elementary step SiBrCH3* + * → SiCH3* + Br* on Mo(110)
functional: RPBE//rev-vdW-DF2
remark: the saddle is mainly another motion than the bond's breaking
activation energy from the adsorbed reactant: 0.03 eV

clean (111)-oriented Cu2O surface, C atom (in C3H9Si; bonded to 3 H and Si, and to Cu of the surface) of reacted SiMe3Cl (split into C3H9Si (on Cu and O) and Cl (on Cu)), adsorbate coverage of 0.81 per nm²
functional: HSE06 ΔSCF on r2SCAN+rVV10 geometries
remark: not checked against measurements; another termination may be more stable; the surface is metastable, as it has a lower form; includes a rearrangement of the slab; other products may be lower
ΔBE(C 1s) vs. C bonded to 3 H and 1 Si in Me3SiCl(g): -0.35 eV

Ru (P6_3/mmc), defect pair of copper and off-center fluorine, each replacing one ruthenium atom,, supercell of 96 sites, pair distance 3.19 Å, ideal sites 2.65 Å apart, no shared host neighbours, F with 3 neighbouring Ru
functional: r2SCAN
remark: this method missed its lab check on indium's pairs in Cu and Ag; may include binding to the vacancy beside F
binding energy of the complex (positive if association is favoured): 0.243 eV

α-Al2O3 (R-3c), Zn-for-Al substitution neighboring a C-for-O substitution, ground-state configuration in each charge state
functional: HSE06
remark: the supercell may bias an open shell's anisotropy; not checked against measurements
rate of change of the formation energy with equibiaxial tensile strain in (001), charge -1, Fermi level at the top of the valence band: -336 meV/%
dE_f/dε for uniaxial stress ∥ [100] (ε > 0 in tension, q = -1, E_F = E_VBM, min. over orientations): -159 meV/%
max. dE_f/dε over orientations (uniaxial stress ∥ [100], tensile ε > 0, q = -1, E_F = E_VBM): -87 meV/%

transition-state structure for B diffusing into TiSi(210) (Si/Ti termination), axes b < c < a, 1.0 B atoms/nm², between its most stable site up to 2.15 Å deep and that 2.15 to 4.3 Å deep
functional: rev-vdW-DF2
B local-mode frequency, lower of two normal to the migration path, host frozen: 679 1/cm
larger of the two boron normal-mode frequencies transverse to the reaction path with the host immobilized: 838 1/cm

amorphous In-Ga-Zn oxide (In:Ga:Zn = 2:3:1), O atom (neighbours Ga at 1.94 Å (which has 5 O), Ga at 2.06 Å (5 O), In at 2.23 Å (5 O), In at 2.37 Å (6 O)), defect-free, quenched sample 8, 1 eV broadening, energy scale calibrated to ZnO's measured peak
functional: r2SCAN with half a core hole
remark: such values missed their lab check; a learned potential made the glass
E_onset (O K-edge, σ = 0.25 Mb): 531.96 eV
centre of gravity of the oxygen K-edge X-ray absorption spectrum over 528–548 eV: 538.73 eV
energy of the 1st of 3 peaks in the oxygen K-edge X-ray absorption spectrum: 534.2 eV
E_peak (O K-edge XAS, 2nd of 3 peaks): 536.2 eV
energy of the 3rd of 3 peaks in the O K-edge XAS spectrum: 540.8 eV

reaction Ru(dmbd)(CO)3* → Ru(CH3C(CH2)C(CH2)CH2)(CO)3* + H* on Al-terminated RuAl(100) precovered with 4.3 C2H5 per nm², 1.61 nm² cell, dmbd: 2,3-dimethylbutadiene
functional: r2SCAN+rVV10//rev-vdW-DF2
remark: the same calculation in rev-vdW-DF2 missed its lab check on clean surfaces' barriers; it binds differently on the clean surface
TS energy shift, covered minus clean surface, gas-referenced: 1.71 eV

the aqueous reaction C2H8O2Si2 (SMILES C[Si]1(C)O[SiH2]O1) + H3PO4 → Si(CH3)2(OSiH2OH)(OP(O)(OH)2), undissociated molecules at 1 mol/L in pure water, no explicit solvent
functional: LC-ωPBE-D3(BJ)/SMD//B3LYP-D4
remark: checked against only a few measurements
ΔG_rxn at 25 °C: -89.0 kJ/mol

ordered Hf0.5Zr0.5O2 (Pc), Ta-for-Hf substitution neighboring a Si-for-Hf substitution, orthorhombic (polar), alternately stacked (001) planes of Hf and Zr, defect charge -1, C1 point symmetry
functional: RPBE at r2SCAN's lattice
mean Si–O distance (defect Si to 3 O neighbours): 1.796 Å

Hf0.75Zr0.25O2:Ti (Pca2₁, Ti on 6.25% of cation sites), fully relaxed, one Hf23Zr7Ti2O64 special quasirandom structure (SQS), single-domain, x_1 along the long axis and x_3 along P, with P referenced to fluorite
functional: HSE06
remark: not checked against measurements
C44: 91 GPa
C55: 73 GPa
C66: 123 GPa

the aqueous cleavage of the Sc-O bond of Sc(OH)2(H2O)-OSi(OH)3 (a cluster model of a silicate of Sc) by acid hydrolysis with H3O⁺, 3 further explicit waters, etchant at 1 mol/L, hydrolysis
functional: PBE0-D3(BJ)/SMD//B3LYP-D4
remark: this method missed its lab check; the metal has fewer neighbors than in many solids, so may react far more easily than its film; the metal may hold too few waters; ωB97M-V's barriers on metals are below measured ones; forms with a further bridge, which can be much lower, were left out
free energy of activation ΔG_act (25 °C, max. rise from reactants or any prior minimum): 48.1 kJ/mol
log10 of the pseudo-first-order Eyring rate constant per bond in s⁻¹ at 25 °C and 1 mol/L etchant: 4.4

adsorbed HI on a bare monoclinic HfO2 (-111) surface, non-dissociative adsorption, θ = 0.76 nm⁻²
functional: ωB97M-V//r2SCAN+rVV10
remark: not checked against measurements; at best metastable, as a reacted form is lower in r2SCAN+rVV10
adsorption energy, defined as E(adsorbate/surface) − E(surface) − E(free adsorbate): -0.58 eV

clean (111) surface of iridium, loss peak (mostly the antisymmetric C-H stretch of CH3 bonded to Si) in the infrared difference spectrum (after less before, reacting groups only, field normal to the surface, 20 cm-1 line width) of the step Cl* + SiMe3* → SiMe3Cl (earlier: SiMe3Cl dissociates at its bond to Cl), slab model with a cell area of 1.0 nm²
functional: r2SCAN+rVV10
remark: such values missed their lab check in r2SCAN+rVV10; the product may have lower forms
vibrational frequency in the harmonic approximation: 3062 1/cm

the reaction Rh(EtCp)(chd)* → Rh(cyclo[C(CHCH3)CHCHCHCH])(chd)* + H* on Rh(211) precovered with 7.9 O per nm², 1.78 nm² cell, chd: 1,3-cyclohexadiene
functional: optB88-vdW//rev-vdW-DF2
remark: the same calculation in rev-vdW-DF2 missed its lab check on clean surfaces' barriers; the layer rearranges into a higher form than its reference, and a lower one may exist; an adsorbate's ring lies on the surface, and has nearly left its metal
activation energy from the adsorbed reactant: 0.85 eV

In-Ga-Zn oxide (amorphous, 1:2:1 metal atomic ratio), Zn atom (neighbours O at 1.93, 1.95 and 1.96 Å; H at 1.68 Å; nearest metal Ga at 3.05 Å; 1.68 Å from the defect) at an O vacancy holding one H (charge -1; as H on metal; the missing O was bonded to 2 In, 1 Ga and 1 Zn; nearest metals Zn at 1.9 Å, In at 2.3 Å, In at 2.3 Å, Ga at 2.5 Å and In at 3.4 Å)
functional: LAK on r2SCAN geometries
remark: such values missed their lab check; a learned potential made the glass; it may ionize in a larger cell; metals trap two of the electrons, and in HSE06 such forms are almost never as stable as charge +1
nuclear quadrupole coupling constant C_Q of ⁶⁷Zn: 8.1 MHz
EFG asymmetry parameter η: 0.80

GaF3(01-12) at its fivefold site, reaction Ga* + F* + NH3(g) → Ga(NH2)* + HF(g) at a top Ga atom (originally bonded to 5 F), in-plane supercell area: 2.01 nm2
functional: HSE06-D3(BJ)//r2SCAN+rVV10
remark: not checked against measurements
reaction energy ΔE for taking up the ligand: -0.49 eV